Simulation summary

crystal & symmetry & functional & states at the Fermi level [per eV per atom] \\
\hline
tetragonal intermetallic MgPtCu₂ & I4̄m2 & r2SCAN & 0.25 \\
monoclinic lanthanum gallium telluride La₄GaTe₃ & P2/c & r2SCAN+rVV10 & 0.38 \\
monoclinic intermetallic TiNb₆In₂ & C2/m & r2SCAN & 0.78 \\
Mg3Cr2Al18 & Fd-3m & r2SCAN & 0.31 \\
tetragonal intermetallic LaSc₂Pd₃ & P4/mmm & r2SCAN & 0.81 \\
Ti5AgAl4 & P4/mmm & r2SCAN & 0.62 \\
tetragonal intermetallic Ca₂IrPd₃Sn₄ & P4̄m2 & r2SCAN & 0.42 \\
monoclinic nickel palladium telluride NiPd₃Te₈ & C2/m & r2SCAN+rVV10 & 0.48 \\